First-principles data

amorphous Si3N4 with 4.3 NH2 and 4.3 NH per nm², reaction N-H* + HfCp(NMe2)3 → N-Hf(C5H5)(NMe2)2* + HNMe2 (HfCp(NMe2)3 = (cyclopentadienyl)tris(dimethylamido)hafnium) at a full inhibitor layer of hexafluoroacetylacetone (enol) (bound by Hhfac + NH2* → C5HO2F6* + NH3; 1.7 per nm²), 1.16 nm² cell by HSE06-D3(BJ)//r2SCAN+rVV10 (remark: not checked against measurements; an unconfirmed saddle; its edge-sharing tetrahedra may be unusually reactive; one patch of a glass that a learned potential made; the slab has a lower form) → apparent barrier (transition state vs. separated reactants) 1.40 eV, energy barrier with respect to the adsorbed state 2.00 eV, ΔE_TS = E_TS(with inhibitor) − E_TS(without inhibitor), best site on each surface 1.99 eV
pristine Ru(0001), reaction Ru(EtCp)2 → C14H17Ru* + H* (by C-H scission; Ru(EtCp)2 = bis(ethylcyclopentadienyl)ruthenium) at a full inhibitor layer of diethyl disulfide (bound by Et2S2 → 2 C2H5S*; 2.5 per nm²), slab cell with a surface area of 1.57 nm² by r2SCAN+rVV10 (remark: not checked against measurements; an unconfirmed saddle; the inhibitors move aside, over an unknown barrier) → apparent barrier (transition state vs. separated reactants) 0.40 eV, energy barrier with respect to the adsorbed state 1.01 eV, ΔE_TS = E_TS(with inhibitor) − E_TS(without inhibitor), best site on each surface 2.70 eV
pristine TiN(100), reaction [C5H4N]* + Ru(EtCp)(dmpd) → dmpd* + [C5H4N]Ru(EtCp)* (Ru(EtCp)(dmpd) = (2,4-dimethylpentadienyl)(ethylcyclopentadienyl)ruthenium) at a full inhibitor layer of pyridine (bound by pyridine → C5H4N* + ½ H2; 4.5 per nm²), less one molecule per cell,, slab cell with a surface area of 1.78 nm² by optB88-vdW//r2SCAN+rVV10 (remark: not checked against measurements; a structure isn't fully relaxed; from a constrained structure, not a true saddle) → apparent barrier (transition state vs. separated reactants) 5.91 eV
a-SiO2 with an OH site density of 4.1 sites/nm², reaction O-H* + Hf(MeCp)2Me(OMe) → O-Hf(MeCp)2(OMe)* + CH4 (Hf(MeCp)2Me(OMe) = methoxo(methyl)bis(methylcyclopentadienyl)hafnium) at a full inhibitor layer of acetic acid (bound by AcOH + OH* → C2H3O2* + H2O; 3.4 per nm²), less one molecule per cell,, slab cell with a surface area of 1.45 nm² by ωB97M-V//r2SCAN+rVV10 (remark: not checked against measurements; one patch of a glass that a learned potential made; the slab has a lower form) → apparent barrier (transition state vs. separated reactants) 0.07 eV, energy barrier with respect to the adsorbed state 1.22 eV, ΔE_TS = E_TS(with inhibitor) − E_TS(without inhibitor), best site on each surface 0.68 eV, energy of the adsorbed products relative to the separated reactants -2.36 eV, overall reaction energy, separated reactants to separated products -2.18 eV
amorphous hydrogenated silicon carbonitride (a-SiCN:H) containing 39 at.% hydrogen (Si36N22C28H54 model), reaction Si-N + CH3OH → Si-OCH3 + H-N of one molecule with one Si-N bond, one representative scissile bond of 1.77 Å making angles of 113° and 119° at N, first shells: 1 N and 3 C around the attacked Si, 3 Si around the leaving N by PBE0-D3(BJ) on r2SCAN+rVV10 geometries (remark: barely checked against measurements; the glass is a bond-switching model; probably about 0.2 eV too low, to judge by coupled cluster on molecules) → transition-state energy relative to the gas-phase molecule and pristine glass 1.72 eV, activation energy E_a from the lowest-energy pre-reaction state at the bond 2.12 eV
pristine Cu(111), reaction HfCp(NMe2)3 → C11H22HfN3* + H* (by C-H scission; HfCp(NMe2)3 = (cyclopentadienyl)tris(dimethylamido)hafnium) at a full inhibitor layer of butylphosphonic acid (bound by BuPO3H2 → PC4H10O3* + ½ H2; 5.4 per nm²), less one molecule per cell,, slab cell with a surface area of 1.48 nm² by optB88-vdW//r2SCAN+rVV10 (remark: not checked against measurements; a surface atom is drawn up, over an unknown barrier; from a constrained structure, not a true saddle; the inhibitors move aside, over an unknown barrier; the reference layer relaxed to a lower form) → apparent barrier (transition state vs. separated reactants) 1.93 eV, energy barrier with respect to the adsorbed state 2.69 eV, ΔE_TS = E_TS(with inhibitor) − E_TS(without inhibitor), best site on each surface 2.47 eV
a-Al2O3 with an OH site density of 7.2 sites/nm², reaction O-H* + Mo(NMe2)4 → O-Mo(NMe2)3* + HNMe2 (Mo(NMe2)4 = tetrakis(dimethylamido)molybdenum) at a full inhibitor layer of acetylacetone (enol) (bound by Hacac + OH* → C5H7O2* + H2O; 3.6 per nm²), less one molecule per cell,, slab cell with a surface area of 1.11 nm² by r2SCAN+rVV10 (remark: not checked against measurements; one patch of a glass that a learned potential made; the slab has a lower form) → apparent barrier (transition state vs. separated reactants) 1.12 eV, energy barrier with respect to the adsorbed state 1.89 eV, ΔE_TS = E_TS(with inhibitor) − E_TS(without inhibitor), best site on each surface 2.27 eV, energy of the adsorbed products relative to the separated reactants 0.57 eV, overall reaction energy, separated reactants to separated products 1.20 eV
pristine W(110), reaction [C5H14NSi]* + Hf(NEtMe)4 → NEtMe* + [C5H14NSi]Hf(NEtMe)3* (Hf(NEtMe)4 = tetrakis(ethylmethylamido)hafnium) at a full inhibitor layer of (dimethylamino)trimethylsilane (bound by SiMe3(NMe2) → SiC5H14N* + ½ H2; 2.0 per nm²), slab cell with a surface area of 1.48 nm² by r2SCAN+rVV10 (remark: not checked against measurements; from a constrained structure, not a true saddle) → apparent barrier (transition state vs. separated reactants) 1.71 eV, energy barrier with respect to the adsorbed state 2.49 eV
a-HfO2 with an OH site density of 6.7 sites/nm², reaction O-H* + Hf(NMe2)4 → O-Hf(NMe2)3* + HNMe2 (Hf(NMe2)4 = tetrakis(dimethylamido)hafnium) at a full inhibitor layer of acetylacetone (enol) (bound by Hacac + OH* → C5H7O2* + H2O; 3.3 per nm²), less one molecule per cell,, slab cell with a surface area of 1.19 nm² by rev-vdW-DF2//r2SCAN+rVV10 (remark: not checked against measurements; a surface atom is drawn up, over an unknown barrier; an unconfirmed saddle; one patch of a glass that a learned potential made) → apparent barrier (transition state vs. separated reactants) 0.81 eV, energy barrier with respect to the adsorbed state 1.43 eV, ΔE_TS = E_TS(with inhibitor) − E_TS(without inhibitor), best site on each surface 2.48 eV